Calculations on a Zn atom (with a share of the trapped electrons; neighbours O at 1.96, 2.02 and 2.04 Å; nearest metal In at 2.55 Å; 2.52 Å from the defect) at an O vacancy holding one H (charge -1; as H on metal; the missing O was bonded to 4 Zn; nearest metals Zn at 1.9 Å, Zn at 1.9 Å, Zn at 2.0 Å, Zn at 2.5 Å and In at 3.0 Å) in amorphous indium zinc oxide with an atomic In:Zn ratio of 1:5 with DFT-r2SCAN (remark: such values missed their lab check; a learned potential made the glass; it may ionize in a larger cell; metals trap two of the electrons, and in HSE06 such forms are almost never as stable as charge +1) yield a ⁶⁷Zn quadrupolar coupling constant C_Q of -17.9 MHz and an electric field gradient asymmetry parameter of 0.56.
Calculations on a Zn atom (with a share of the trapped electrons; neighbours O at 1.94, 2.03 and 2.03 Å; nearest metal Zn at 2.47 Å; 1.72 Å from the defect) at an O vacancy (charge 0; the missing O was bonded to 5 Zn; nearest metals Zn at 1.7 Å, Zn at 1.8 Å, Zn at 2.0 Å, Zn at 2.1 Å and Zn at 2.5 Å) in amorphous In-Zn oxide (In:Zn = 1:2) with DFT-r2SCAN (remark: such values missed their lab check; a learned potential made the glass; it may ionize in a larger cell) yield a ⁶⁷Zn quadrupolar coupling constant C_Q of -12.5 MHz and an electric field gradient asymmetry parameter of 0.56.